At the r2SCAN+rVV10 level, a (111)-oriented BaTiO<sub>3</sub>/CaTiO<sub>3</sub> perovskite superlattice (2 then 2 cation planes, unstressed, s.g. R3, a ≤ b ≤ c in pseudocubic axes) (remark: not checked against measurements) shows a lattice parameter along the a axis of 3.918 Å, a b of 3.919 Å, a unit cell parameter c of 3.919 Å, a V/Z of 60.17 Å^3, an average bond angle at anions shared by neighboring octahedra of 165.4 degrees and a largest deviation of α, β or γ from 90° of 0.1 degrees.
At the r2SCAN level, Nb solute at the Σ5(210)[001] STGB in fcc Ir (substitutional at the most compressed Ir site, one solute per 0.83 nm²) (remark: this method missed its lab check) shows a segregation energy from substitutional solution in bulk iridium (negative when the solute is bound) of 0.14 eV.
According to PBEsol on HSE06 geometries, the Ta<sub>Hf</sub>–Sc<sub>Hf</sub> center in ordered Hf<sub>0.5</sub>Zr<sub>0.5</sub>O<sub>2</sub> (Pc) (polar orthorhombic phase, Hf and Zr in alternate (001) planes, charge +1, spin 1/2, about C1 symmetry, nucleus: Sc with 7 O at 2.11 to 2.42 Å, part of the defect, 2.16 Å from the atom with the most spin) (remark: transition-metal guests' couplings missed their lab check) has an isotropic component of the ⁴⁵Sc hyperfine interaction of -10.1 MHz and a ⁴⁵Sc dipolar hyperfine coupling constant T (A<sub>∥</sub> = a<sub>iso</sub> + 2T) of -0.27 MHz.
At the B3LYP-D4/C-PCM level, the first intermediate in the aqueous cleavage of the Si-O bond of Si(OH)2F-OSiH3 (a cluster model of SiO2) by HF (4 further explicit waters, etchant at 1 mol/L, associative path; at this point: adduct) shows a length of the Si–O bond to the leaving group of 1.662 Å.